When TaFeSr2O6 [P4/mmm, No. 123] is calculated with r2SCAN+U, the magnetic moment per atom is 0.00 μB per atom.
We ran r2SCAN+rVV10 on Pt3Tl2S4 [C2/m, No. 12] and found that its magnetic moment per atom is 0.00 μB per atom.
We ran DFT-PBE on YTaO6Te [P21/m, No. 11] and found that its magnetic moment per atom is 0.00 μB per atom.
We ran DFT (r2SCAN) on BeLi3F5 [P-31m, No. 162] and found that its magnetic moment per atom is 0.00 μB per atom.
When La4Cu3MoO12 [Pmmn] is calculated with DFT (r2SCAN), the magnetic moment per atom is 0.00 μB per atom.
We ran DFT-PBE on Mn3CoN [P-4m2] and found that its magnetic moment per atom is 0.00 μB per atom.
When YAlF6 [P4122] is calculated with PBE0, the magnetic moment per atom is 0.00 μB per atom.
We ran DFT (r2SCAN) on RhMn3Ge4 [R3, No. 146] and found that its magnetic moment per atom is 1.05 μB per atom.